Within PBE0, BiCl5 (P6_3/mmc, hexagonal) is found to have a theoretical min. direct gap of 2.508 eV.

Within DFT-HSE06, Sn3Ge2Si7 (P3m1, trigonal) is found to have a theoretical min. direct gap of 0.726 eV.

Within rev-vdW-DF2, Pd2TeSeO6 (Cm) is found to have a theoretical min. direct gap of 0.860 eV.

AlGa2As2P (P3m1, trigonal) was studied in M06-SX, where its theoretical min. direct gap equals 1.796 eV.